Simulation summary

| Compound | Symmetry | System | Method | Result |
|---|---|---|---|---|
| AuAg4Sn intermetallic | Pm | - | DFT (r2SCAN) | volume 18 Å³ per atom |
| KNbO3 (potassium niobium oxide) | Amm2 | (010) plane strained biaxially by +1.6%, remaining dimensions unchanged | DD-r²SCANH | computed smallest direct gap 5.069 eV |